DFT results

Task: estimate the r2SCAN meta-GGA result for a Si dangling bond (backed by three Si, a centre of the Pb family) near the interface of HfO₂ on SiO₂ on Si(110) (0.8 Å into the silicon from its upper (110) interface with SiO₂ (interface 1)) (remark: one site in one model; the same calculation in HSE06 failed its lab check).
Answer: Fermi energy relative to the Si VBM at which charge states 0 and -1 are equally stable 0.66 eV

Q: What does TASK give for N substituting for the Si atom at a dangling-bond site (three Si back bonds) near the HfO₂/Si(001) interface (depth 0.7 Å in the Si, lower (001) face against HfO₂, interface 2) (remark: one site in one model; one charge is only metastable; its depth differs with its charge; the same calculation in HSE06 missed its lab check)?
A: The Fermi energy relative to the Si VBM at which charge states 0 and -1 are equally stable is 1.23 eV.